Q: What does r2SCAN+rVV10 give for a gain peak (mostly the symmetric N-C stretch of CH3 bonded to N) in the infrared difference spectrum (after less before, reacting groups only, field normal to the surface, 20 cm-1 line width) of the step SiMe3(NMe2) → SiMe3* + NMe2* on adsorbate-free α-quartz SiO₂(0001) closed by ≡Si-O-Si≡ bridges (in-plane cell area of 1.4 nm²) (remark: not checked against measurements; the product may have lower forms)?
A: The height-matched single-line IR intensity gained per simulation cell is 43 km/mol.